{"formula": "SnWS₄", "sg": "P6̄m2", "xc": "r2SCAN+D3(BJ)", "lowest optical phonon at the zone centre (negative if imaginary) [cm⁻¹]": -27.09}
{"formula": "Nb₄W₃Mo₂", "sg": "P3̄m1", "xc": "MACE-MPA-0 (machine-learned potential)", "lowest optical phonon at the zone centre (negative if imaginary) [cm⁻¹]": 110.2}